Within r²SCAN, Ti₃Fe₂N₂ (I4/mmm, #139) is found to have a density of 6.16 g/cm³, an energy above competing phases of 136 meV/atom, a cohesive energy of 5.79 eV/atom and a states at Fermi level of 0.60 per eV per atom. Within r²SCAN, CaMg₃Nb₅ (P4/nmm, #129) is found to have a density of 4.96 g/cm³, an energy above competing phases of 50 meV/atom, a cohesive energy of 4.37 eV/atom and a states at Fermi level of 0.98 per eV per atom. CaSc3O5 (Cmcm) was studied in r²SCAN, where its density equals 4.00 g/cm³, its energy above competing phases equals 18 meV/atom, its cohesive energy equals 6.72 eV/atom and its states at Fermi level equals 0.22 per eV per atom. ZrSeF₂ (Pnma, #62) was studied in r2SCAN+rVV10, where its density equals 4.86 g/cm³, its energy above competing phases equals 87 meV/atom and its cohesive energy equals 5.67 eV/atom.